At the MGGAC level, the (010) surface of Rb2Se5 in C2/m (21.2 Å film) shows an E$_{vac}$ − E$_{CBM}$ of 3.15 eV.
At the r2SCAN+SOC level, the (010) facet of CuBSSe in Cc, #9 (10.8 Å thick film) shows an E$_{vac}$ − E$_{CBM}$ of 3.85 eV.
At the r2SCAN level, the (110) facet of Bi$_{2}$CaO$_{4}$ in C2/m, #12 (13.3 Å thick film) shows an E$_{vac}$ − E$_{CBM}$ of 3.40 eV.
According to r2SCAN, the (110) facet of ZrGeO$_{4}$ in I4$_{1}$/amd, #141 (11.9 Å thick film) has an E$_{vac}$ − E$_{CBM}$ of 3.72 eV.